At the r²SCAN on HSE06 geometries level, a substitutional magnesium impurity (Mg_Si) in diamond cubic Si (charge -1, spin 1/2, about C3v symmetry, nucleus: Si with 4 Si at 2.35 to 2.36 Å, 5.77 Å from the atom with the most spin, mean of 3 alike) shows a net spin within the atom's Voronoi cell of 0.015 electrons.